Calculated properties

- non-crystalline InGaZnO$_4$, In atom (bonded to 6 O; 3.94 Å from the defect) at an O vacancy holding one H (charge +1; as H on metal; the missing O was bonded to 1 In, 2 Ga and 1 Zn; nearest metals Zn at 2.0 Å, Ga at 2.2 Å, In at 2.3 Å, Zn at 3.3 Å and Ga at 3.4 Å): r2SCAN (remark: not checked against measurements; a learned potential made the glass; includes a lasting rearrangement of the glass; without the cell's charged background, about 0.2 eV higher per unit of positive charge; with the core hole its sign may differ) initial-state contribution to the In 1s binding energy shift from the average over In atoms in the defect-free film -0.13 eV, ΔE$_B$(In 1s, initial state) with respect to the same site in the defect-free cell -0.08 eV
- SiCl$_4$ on a (2×2)-O overlayer at hcp hollows on Ru(0001), θ_O = 1/4 ML, coverage 0.99 × 10¹⁴ cm⁻², molecular state: rev-vdW-DF2 (remark: at best metastable, as a reacted form is lower in r2SCAN+rVV10) length of the shortest adsorbate-to-surface Cl-Ru bond 2.62 angstrom
- ZrO2 (space group Pca21), Nb on Zr's site: HSE06 (remark: less sure for a partly filled d or f shell; the host's gap may be too narrow; this method missed its lab check) ε(0/+1) − E$_v$ 3.88 eV, E$_c$ − ε(0/+1) 1.64 eV, ε(−1/0) − E$_v$ 4.38 eV, E$_c$ − ε(−1/0) 1.14 eV
- amorphous HfO$_2$ film surface with an areal OH density of 6.7/nm², reaction O-H* + HfI4 → O-HfI3* + HI at a full inhibitor layer of butylphosphonic acid (bound by BuPO3H2 + OH* → PC4H10O3* + H2O; 3.3 per nm²), less one molecule per cell,, 1.19 nm² surface unit cell, gas-phase pressure of 10 Pa: transition-state theory on r2SCAN+rVV10 (remark: not checked against measurements; from a constrained structure, not a true saddle; one patch of a glass that a learned potential made; the products lie above the transition state; with estimated vibrations) log10 of the frequency factor for reaction of the adsorbed molecule in s⁻¹ at 250 °C 12.3, log10 of the surface reaction rate constant relative to the adsorbed state, k in s⁻¹, T = 250 °C 3.4
- reaction MoH2(EtCp)2* + H* → MoH(EtCp)2* + H2* on Mo(110): r2SCAN+rVV10//rev-vdW-DF2 (remark: this method puts whole depositions too far uphill) reaction energy with each species adsorbed separately 0.85 eV
- α-cristobalite SiO$_2$(101) with a single-silanol density of 4.9 nm⁻², band of the rock of CH3 bonded to N (the 3rd highest in wavenumber of 4 such; one mode per cell) at the reacting site after the step O-H* + SiMe2(NMe2)2 → O-SiMe2(NMe2)* + HNMe2, simulation cell of 1.6 nm²: r2SCAN+rVV10 (remark: such values missed their lab check in r2SCAN+rVV10; the product may have lower forms) wave number (harmonic) 1115 cm^-1, vibrational wavenumber in the harmonic approximation with hydrogen exchanged for deuterium 852 cm^-1
- polar orthorhombic (Pca21) Hf0.5Zr0.5O2 with Ge on 6.25% of the cation sites, (001) film at -2% biaxial strain, one quasi-random Hf15Zr15Ge2O64 cell, uniform polarization reversal with oxygen crossing the cation planes, through Pbcm: r2SCAN+rVV10 (remark: this method missed its lab check; real films switch at far lower fields) theoretical intrinsic coercivity from the steepest slope of the polarization-reversal path, forward 14.0 MV/cm, backward intrinsic coercive field (maximum-slope estimate from the switching path) 14.6 MV/cm
- amorphous phase of In-Ga-Zn-O with 1:2:1 cation stoichiometry, O atom (bonded to 1 In, 1 Ga and 2 Zn; 3.85 Å from the defect) at interstitial H (charge +1; as a hydroxyl; nearest metals Zn at 2.5 Å, Zn at 2.5 Å, Zn at 2.5 Å, Ga at 3.2 Å and Ga at 3.2 Å): LAK on r2SCAN geometries (remark: such values missed their lab check; a learned potential made the glass) ¹⁷O quadrupole coupling constant (C_Q) 2.75 MHz